Calculated properties

AlN(0001) with 3/4 ML of F (1 ML = one per top-layer Al atom), surface Al atom (bonded to F and 3 N; 1.7 Å below the adsorbate-free surface's top heavy atom; one of 3 alike) beside intact adsorbed aniline, adsorbed at a surface density of 1.00 × 10¹⁴ per cm²
functional: PBEsol ΔSCF on r2SCAN+rVV10 geometries
remark: its lab check passed, but had no case like this; the slab has an unscreened polarization field; the slab's own field lowers the top's lines by roughly 0.55 eV against the substrate's; a bond of the surface opens
Al 2p3/2 relative binding energy (substrate line set to zero): -0.34 eV